DFT results

NbGaO4 (space group Pnc2) was studied in PET-MAD-S 1.6 (machine-learned potential), where its bulk elastic modulus equals 194 GPa.